Calculated properties

crystal  system  functional  remark  result
4H-SiC  nearest-neighbor Fᵢ–Mg_Si pair, 4H polytype, charge +1, spin 1, on the quasi-cubic site of Si, about Cs symmetry, nucleus: F with 1 C at 1.45 Å and 1 Mg at 1.78 Å, part of the defect, 2.53 Å from the atom with the most spin  HSE  in a test radical the isotropic part was over 25% off the all-electron value  ¹⁹F principal hyperfine coupling constant (smallest in magnitude) 10.6 MHz; ¹⁹F principal hyperfine coupling constant (intermediate in magnitude) 31.1 MHz; largest-magnitude principal value of the ¹⁹F hyperfine tensor 80.3 MHz; core-electron contribution A_1c to the ¹⁹F Fermi contact term -21.8 MHz
clean Au(111)  ordered monolayer of the carboxylic acid C3H6O2 (R-COOH → RCOO* + ½ H2, R = ethyl), coverage 4.58 molecules nm⁻², 1 per surface cell  optB88-vdW on rev-vdW-DF2 geometries  not checked against measurements; without the herringbone reconstruction  energy of reaction per attached molecule starting from the unfunctionalised substrate and the gas (negative if downhill) -0.08 eV
O diffusion into the Al-terminated NiAl(100) surface  1.5 O/nm², most stable site at depth ≤ 2.15 Å → most stable site at 2.15–4.3 Å depth  r2SCAN+rVV10 + harmonic transition-state theory on rescaled rev-vdW-DF2 geometries and vibrations  not checked against measurements  log10 k (k in s⁻¹) at 200 °C 7.2; log10 k (k in s⁻¹) at 300 °C 8.2; log10 k (k in s⁻¹) at 400 °C 8.9
a-InZnO (In:Zn = 1:3)  H on metal at an O vacancy holding one H (charge -1; with two electrons trapped on metals)  r²SCAN  such values missed their lab check, which had only other elements; a learned potential made the glass; most sites may ionize in a larger cell; some sites aren't minima in HSE06; some sites include a lasting rearrangement of the glass; most sites are probably less stable than at charge +1  avg. absolute ²H QCC (C_Q, 27 sites) 0.063 MHz; smallest absolute ²H quadrupole coupling constant C_Q among 27 sites 0.031 MHz; ²H nuclear quadrupole coupling constant C_Q (absolute value, maximum over 27 sites) 0.092 MHz; site-to-site variation in the absolute ²H quadrupole coupling constant C_Q (1σ, 27 sites) 0.014 MHz; magnitude of the ²H quadrupole coupling constant C_Q (e²qQ/h), mean of 7 sites bonded to 1 In and 1 Zn 0.065 MHz; mean magnitude of the nuclear quadrupole coupling constant C_Q of ²H over the 15 sites bonded to 2 Zn 0.061 MHz